Computed values

Task: estimate the HSE06 on r2SCAN geometries result for an O atom (bonded to 2 In and 1 Zn; 3.29 Å from the defect) at an O vacancy holding one H (charge +1; as H on metal; the missing O was bonded to 1 In, 1 Ga and 1 Zn; nearest metals Ga at 1.8 Å, Zn at 1.9 Å, In at 2.2 Å, Zn at 3.2 Å and Ga at 3.2 Å) in amorphous InGaZnO$_4$ quenched at 270 K/ps (remark: such values missed their lab check; a learned potential made the glass).
Answer: ¹⁷O C_Q 3.36 MHz